formula	space group	case	theory	remark	result
ordered InTe0.5Se0.5	P4/mmm	neutral Se on the In site (next to 4 Se and 2 Te), 32-atom cell	DFT-PBE	-	density of states within about 0.4 eV of the Fermi level 0.384 states/eV per atom
normal spinel nickel aluminate	-	Cu at the Ni position, 1 in 4	DFT (r2SCAN)	doubtful: the cells may differ in a second way, such as a distortion that only some of them made, so their differences needn't come from the stated change	density of states within about 0.4 eV of the Fermi level 0.189 states/eV per atom; spin polarisation near the Fermi level -99.63 %
HfTa2Nb3N6	Cm	-	DFT (r2SCAN)	-	density of states within about 0.4 eV of the Fermi level 0.285 states/eV per atom
TiMoSi4	F222	-	DFT-PBE	-	density of states within about 0.4 eV of the Fermi level 0.373 states/eV per atom
Nb2CIn MAX phase	-	Mo at the Nb position, 1 in 16	DFT-PBEsol	-	density of states within about 0.4 eV of the Fermi level 0.448 states/eV per atom
bismuth oxytelluride (Bi2O2Te)	I4/mmm	-	DFT-PBE	-	density of states within about 0.4 eV of the Fermi level 0.056 states/eV per atom
Sn4Re4AsS15	P3m1	-	DFT (r2SCAN)	-	density of states within about 0.4 eV of the Fermi level 0.281 states/eV per atom
ZrTi4N5	C2/m	-	DFT-PBEsol	-	density of states within about 0.4 eV of the Fermi level 0.403 states/eV per atom
Pb4C3Ge	P-4m2	-	r²SCAN+SOC	doubtful	density of states within about 0.4 eV of the Fermi level 0.193 states/eV per atom
TaW2N3	P-6m2	neutral missing N atom (next to 3 Ta and 3 W), 24-atom cell	DFT (r2SCAN)	-	density of states within about 0.4 eV of the Fermi level 0.357 states/eV per atom
Ta2NbMoC3	Pm	-	DFT-PBE	-	density of states within about 0.4 eV of the Fermi level 0.371 states/eV per atom
MgCu2	Fd-3m	neutral missing Cu atom, 24-atom cell	PBE+D3(BJ)	-	density of states within about 0.4 eV of the Fermi level 0.363 states/eV per atom
BaMg2Zn2Si3	P-4m2	neutral missing Si atom (5-fold site), 32-atom cell	DFT (r2SCAN)	-	density of states within about 0.4 eV of the Fermi level 0.180 states/eV per atom
NiSbS	P213	neutral S vacancy, 24-atom cell	DFT (r2SCAN)	-	density of states within about 0.4 eV of the Fermi level 0.453 states/eV per atom
InSn	I-4m2	-	rev-vdW-DF2	-	density of states within about 0.4 eV of the Fermi level 0.526 states/eV per atom
In2S2Se	Cc	Br at the S position (site 2 of 2), 12.5% Br	DFT-PBEsol	doubtful	density of states within about 0.4 eV of the Fermi level 0.184 states/eV per atom
Nb2WVO8	Cmm2	-	DFT-PBEsol	not the ground state	density of states within about 0.4 eV of the Fermi level 0.385 states/eV per atom; spin polarisation near the Fermi level 12.19 %; largest spin moment on one atom 1.220 μB
ordered Ga0.5Al0.5Bi	P3m1	-	DFT-PBEsol	-	density of states within about 0.4 eV of the Fermi level 0.085 states/eV per atom
B1 indium nitride	-	-	WC	-	density of states within about 0.4 eV of the Fermi level 0.049 states/eV per atom
ordered Ta0.5Nb0.5C	P4/mmm	-	BLYP	-	density of states within about 0.4 eV of the Fermi level 0.364 states/eV per atom
Pt4S3Se5	P3m1	P substituting for S (site 1 of 3), 1 in 9	vdW-DF-C09	-	density of states within about 0.4 eV of the Fermi level 0.179 states/eV per atom
IrCoNiAl3	P4mm	-	DFT-PBEsol	-	density of states within about 0.4 eV of the Fermi level 0.407 states/eV per atom; spin polarisation near the Fermi level 8.95 %; largest spin moment on one atom 0.464 μB
TaWS4	P-6m2	-	DFT (r2SCAN)	-	density of states within about 0.4 eV of the Fermi level 0.323 states/eV per atom
NbW3S7Se	P3m1	neutral S on the W site (site 3 of 3), 36-atom cell	optB88-vdW	doubtful: the average over energy may be far from the value at the Fermi level itself, and can even change the other way	density of states within about 0.4 eV of the Fermi level 0.265 states/eV per atom